Computed values

| formula | symmetry | case | functional | εzz (z normal to the (0001) plane) [%] |
|---|---|---|---|---|
| Al₂Ca₃Te₆ | R3 | -2% equibiaxial strain in (0001) | PBEsol | 0.913 |
| CaINSr | P-3m1 | -1% equibiaxial strain in (0001) | r2SCAN | 0.498 |
| InTe | R-3m | -1.6% equibiaxial strain in (0001) | r2SCAN+D3(BJ) | 1.062 |
| BiSbSc₂ | P6₃/mmc | +1% equibiaxial strain in (0001) | r2SCAN | -0.833 |